Calculated properties

| compound | space group | system | theory | remark | result |
|---|---|---|---|---|---|
| amorphous oxide of Ga and Zn in the atomic ratio 1:5 | - | Ga atom (bonded to 4 O at 1.82 to 1.89 Å), defect-free, quenched sample 4 | DFT (r2SCAN) | such values missed their lab check; a learned potential made the glass | NQCC C_Q for Ga-71 18.2 MHz; EFG tensor asymmetry 0.32 |
| baddeleyite (zirconia) | - | substitutional W on the Zr site, charge -1, spin 3/2, about C1 symmetry, nucleus: O with 3 Zr at 2.13 to 2.28 Å and 1 W at 2.20 Å, 2.2 Å from the atom with the most spin | PBEsol on HSE06 geometries | - | a_iso(¹⁷O) -2.28 MHz; anisotropic ¹⁷O hyperfine coupling constant b (A∥ = a + 2b) 1.51 MHz; ¹⁷O quadrupole coupling constant -1.29 MHz; Voronoi spin population of the atom 0.083 electrons |
| cubic Y2O3 | Ia-3 | Al on Y's site next to a vacancy of O, charge +1, spin 1/2, on the Y site with 6 O at a mean 2.28 Å, about C1 symmetry, nucleus: O with 1 Al at 1.88 Å and 3 Y at 2.39 to 2.55 Å, 4.38 Å from the atom with the most spin | hybrid DFT (HSE06) | - | a_iso(¹⁷O) -12.4 MHz; anisotropic ¹⁷O hyperfine coupling constant b (A∥ = a + 2b) -1.73 MHz; ¹⁷O quadrupole coupling constant -2.73 MHz; asymmetry parameter of the electric-field-gradient (EFG) tensor 0.60; Voronoi spin population of the atom 0.027 electrons; integrated s spin density inside the atomic PAW sphere 0.001 electrons |
| amorphous InGaZnO4 with 6.9 OH per nm² | - | band of the Si-O stretch of O bonded to Ga and Si (mixed with the Ga-O stretch of O bonded to Ga and Si; one mode per cell) at the reacting site before the step O-SiH3* + H2O → O-SiH2(OH)* + H2 (earlier: SiH3(NiPr2) binds at O-H and loses NiPr2 as HNiPr2), 1.2 nm² cell | rev-vdW-DF2 | one small patch, and a learned potential made the glass | mean bond distance of the stretching bonds 1.639 Å |
| reaction Rh(Me-amd)(CO)* → Rh(Me-amd)* + CO* on Si-terminated MnP-type RhSi(011) (axes b < a < c) precovered with 15.2 Si per nm² | - | 1.58 nm² cell, Me-amd: N,N'-dimethylacetamidinate | harmonic transition-state theory on RPBE//rev-vdW-DF2 | the surface itself rearranges; an adsorbed state may be short-lived; the barrier may be far too high, as the path may not begin at the reactant's lowest pose | log10 of the forward rate constant in s⁻¹ at 200 °C 4.1; log10 of the forward rate constant in s⁻¹ at 300 °C 5.7; log10 of the forward rate constant in s⁻¹ at 400 °C 6.8 |
| Sn at the W Σ3 (111) symmetric tilt GB with [1-10] tilt axis (bcc) | - | one solute atom per 0.70 nm² | DFT (r2SCAN) | not checked against measurements | surface segregation energy from a substitutional site in bulk W, solute left at its as-cleaved site (negative if bound) -3.49 eV |
| baddeleyite-type hafnium oxide | - | complex of substitutional Ta on the Hf site and substitutional Sn on the Hf site, net spin 1 μB at charge -2 and 2 μB at charge -3 | HISS + one-dimensional multiphonon theory with HSE06 coupling | the pair isn't bound at some charges; depends on where the coupling is taken; such values missed their lab check badly, and real capture can be far faster | electron trapping cross-section at 300 K, direct multiphonon mechanism, trap charge -2 before capture 5.6e-21 cm² |
| (100)-oriented β-ZrF4 surface | - | ligand transfer F* + HBr → Br* + HF, which hands Br to a top Zr atom (originally bonded to 6 F), 1.54 nm² cell | ωB97M-V//r2SCAN+rVV10 | not checked against measurements | E(most strongly bound state found) − E(separated reactants) -0.59 eV; reaction energy from the most strongly bound state found to the separated products 0.87 eV |
| zinc-blende GaP | F-43m | Cd on Ga's site next to Si on Ga's site, charge 0, atom: P with 1 Si at 2.24 Å, 2 Ga at 2.37 Å and 1 Cd at 2.53 Å, 2.2 Å from the defect | PBEsol ΔSCF on r2SCAN geometries | such values missed their lab check, which had only other elements; one k-point can split like atoms by about 0.3 eV | P 2p core-level shift relative to the perfect crystal 0.03 eV |
| amorphous In2O3 (a-In2O3) | - | O atom (neighbours In at 2.10 Å (which has 5 O), In at 2.10 Å (4 O), In at 2.26 Å (5 O), In at 2.34 Å (5 O); 2.89 Å from the defect) at an O vacancy holding one H (charge 0; as H on metal; the missing O was bonded to 4 In; nearest metals In at 2.4 Å, In at 2.5 Å, In at 2.5 Å, In at 2.5 Å and In at 2.6 Å) | DFT (r2SCAN) | a learned potential made the glass; it may ionize in a larger cell; this form is never the stable one in HSE06 | local s spin magnetization inside the PAW sphere 0.006 electrons; n_p↑ − n_p↓ within the atomic PAW sphere 0.044 electrons |
| carbon | Fd-3m, cubic | complex of a substitutional Mg atom and a substitutional As atom, charge 0, spin 1/2, about C3v symmetry, nucleus: C with 4 C at 1.53 to 1.54 Å, 6.1 Å from the atom with the most spin, mean of 3 alike | r2SCAN on HSE06 geometries | in a test radical the isotropic part was over 25% off the all-electron value | isotropic HFCC for ¹³C 8.21 MHz; dipolar part of the ¹³C hyperfine interaction, (A∥ − A_iso)/2 0.85 MHz |
| gallium nitride | - | complex of a Ga interstitial and substitutional Cd on the Ga site, charge 0, atom: Cd with 4 N at 2.12 to 2.29 Å and 1 Ga at 2.71 Å, part of the defect | PBEsol ΔSCF on r2SCAN geometries | such values missed their lab check, which had only other elements | ΔE_B(Cd 3d) relative to Cd_Ga (q = -1) 0.94 eV |
| the reaction SiH2Cl2* → SiH2Cl* + Cl* on Si-terminated TaSi2(10-12) precovered with 7.9 CH3 per nm² | - | 1.53 nm² cell | harmonic transition-state theory on rev-vdW-DF2 | this method missed its lab check on clean surfaces' barriers; the layer has a lower arrangement that the search missed; the surface itself rearranges; the layer rearranges into a higher form than its reference, and a lower one may exist; the barrier may be far too high, as the top wasn't joined to the reactant; no saddle, as the path falls straight to the products; further bonds break past the saddle | log₁₀ of the reaction probability per gas-surface collision at 300 °C, without blocking by the layer -21.5 |
| gaseous 2-C5F8 | - | name: octafluoro-2-pentyne | binary-encounter-Bethe (BEB) theory on G0W0 levels//ωB97X-D3(BJ) | this method missed its lab check | total electron-impact ionization cross section at the peak 16.4 Å² |
| hydroxylated rutile SnO2(110), with 4.7 terminal OH and 4.7 bridging OH per nm² | - | surface O atom (bonded to 2 Sn, and to Ga of the adsorbate; 0.7 Å below the adsorbate-free surface's top heavy atom) beside the adsorbed product of the step O-GaEt2* + H2O → O-GaEt(OH)* + C2H6 (earlier: GaEt3 binds at O-H and loses Et as C2H6), coverage 0.78 per nm² | PBEsol ΔSCF on r2SCAN+rVV10 geometries | its lab check passed, but had no case like this; the product may have lower forms | binding energy E_b of the oxygen 1s level with respect to the vacuum level of the surface without adsorbates (calibrated to one measured line) 536.12 eV; XPS chemical shift of O 1s from the substrate component 0.18 eV |
| tetragonal α-cristobalite SiO2(101) with single silanols (4.9 per square nanometre) and 2.5 added HCl per square nanometre | - | one impact of a neutral 50 eV Ar atom, incident along the normal, on a line that passes 1.64 Å from O 0.3 Å below the top and 1.97 Å from H at the top, slab at 0 K | DFT (r2SCAN) | not checked against measurements; a longer run might end differently; one trajectory, not a mean | long-term energy change, relaxed Ar-bearing slab and sputtered species at rest, relative to the intact slab plus the free Ar projectile 11.51 eV |
| OH-terminated 4H-SiC(0001), one OH per outermost Si atom | - | ordered monolayer of the silanetriol C11H26O3Si (O-H* + R-Si(OH)3 → O-Si(OH)2R* + H2O, R = undecyl), 4.07 molecules per nm², 1 per cell | BEEF-vdW on rev-vdW-DF2 geometries | not checked against measurements; on the hexagonally stacked one of this polytype's two terraces; the silanes aren't cross-linked | average reaction energy per adsorbate (uncoated surface and gas as reference, negative = favourable) -0.63 eV |
| the reaction Ru(CH2CHCHCH2)(PhEt)* + O* → Ru(cyclo[C(CHCH3)CHCHCHCHCH])(CH2CHCHCH2)* + OH* on Ru(0001) | - | PhEt: ethylbenzene | optB88-vdW//rev-vdW-DF2 | this method puts whole depositions too far uphill; a bond is so stretched that an adsorbate may be little more than its pieces; an adsorbate's ring lies on the surface, and has nearly left its metal | ΔE_r (each adsorbed species calculated separately) -0.21 eV |
| Cu diffusion along the coincidence interface of Rh(111) with Si-terminated 3C-SiC(111) | - | matched at 4:3 surface cells, rotated by 30°, SiC strained by 0.7% and 0.7% | RPBE | the same calculation in r2SCAN missed its lab check; an idealized interface | Cu_Rh–V_Rh pair migration barrier along [-101] 1.37 eV; Cu_Rh–V_Rh pair migration barrier along [1-21] 1.37 eV |
| W2C | P-31m | Bi migration by the vacancy mechanism, on W's site, paired with a vacancy of W | DFT (r2SCAN) | not checked against measurements; the host rearranges differently round the pair and the lone vacancy | vacancy–solute binding energy, positive for attraction 2.47 eV |
| ruthenium aluminide | Pm-3m, cubic | off-center substitutional F on the Ru site, CsCl type structure, 108-site supercell | DFT (r2SCAN) | - | intermediate eigenvalue of the elastic dipole tensor 3.8 eV; greatest principal value of the double-force tensor 4.8 eV |
| an intermediate of the gas-phase addition MoOCl3 + BCl3 → Mo(BCl2O)Cl4 | - | doublet, with both the old and the new bonds | ωB97X-D3(BJ) | - | B–Cl separation for the bond that undergoes scission in the reaction 1.99 Å; B–Cl Mayer BO (bond cleaved in the reaction) 0.70; molybdenum–chlorine distance for the bond that the reaction forms 2.52 Å; MBO(Mo–Cl) for the bond formed during the reaction 0.62; boron–oxygen distance for the bond that the reaction forms 1.52 Å; MBO(B–O) for the bond formed during the reaction 0.79 |
| single tungsten atom on the (100) face of platinum | - | - | r2SCAN+rVV10 | this method missed its lab check on metal adatoms; a lower site may have been missed; one such structure, met by chance | adsorption energy from the free atom, once it has entered or rearranged the surface -8.908 eV |
| Co diffusion along the Σ11 [1-10] symmetric tilt boundary with a (332) boundary plane in fcc Cu | - | - | DFT (PBEsol) | the same calculation in r2SCAN missed its lab check | E_segr vs the solute in its ground-state site in bulk Cu (<0 = bound) 0.00 eV |